DFT results

Within HSE06, the Ag<sub>3</sub>Au<sub>4</sub>Pd(100) surface (I4/mmm) (film 6.1 angstroms in thickness) is found to have a vacuum work function of 4.64 eV.
Within HSE03+SOC, the HfInSc<sub>2</sub>(110) surface (P4/mmm) (film 4.6 angstroms in thickness) is found to have a vacuum work function of 3.69 eV.
Within HSE06, the CuHfMoTi(110) surface (P4mm) (film 6.9 angstroms in thickness) is found to have a vacuum work function of 4.31 eV.
the Ga<sub>5</sub>MoSc<sub>2</sub>(100) surface (I4mm) (film 12.3 angstroms in thickness) was studied in r²SCAN, where its vacuum work function equals 4.44 eV.
the LaSc<sub>5</sub>Zn<sub>4</sub>(110) surface (P4/mmm) (film 9.4 angstroms in thickness) was studied in BEEF-vdW, where its vacuum work function equals 3.69 eV.
Within r²SCAN, the Ge<sub>2</sub>Pt<sub>2</sub>Zn(11-20) surface (P-3m1) (film 8.6 angstroms in thickness) is found to have a vacuum work function of 4.54 eV.
the Co<sub>3</sub>Nb<sub>2</sub>Zn<sub>2</sub>(0001) surface (R-3m) (film 6.3 angstroms in thickness) was studied in r²SCAN (remark: doubtful), where its vacuum work function equals 4.71 eV.
Within r²SCAN, the BaIrNiZn(11-20) surface (R3m) (film 6.4 angstroms in thickness) (remark: doubtful: the cells may differ in a second way, such as a distortion that only some of them made, so their differences needn't come from the stated change) is found to have a vacuum work function of 3.24 eV.